## Au<sub>3</sub>SnSb<sub>3</sub> (P-1, No. 2)
r2SCAN+rVV10 results
average volume per atom: 25.5 Å^3/atom

## Hf2Ga5 (P4/mbm)
r²SCAN results
plasma energy ħω_p: 3.14 eV
Fermi velocity v<sub>F</sub> (rms): 3.20 ×10⁵ m/s
ρλ: 19.2 ×10⁻¹⁶ Ω m²
minimum unscreened plasma frequency: 2.56 eV
largest intraband plasma frequency: 4.05 eV
electrical resistivity times electron mean free path (ρ·λ) for transport along the best axis: 12.9 ×10⁻¹⁶ Ω m²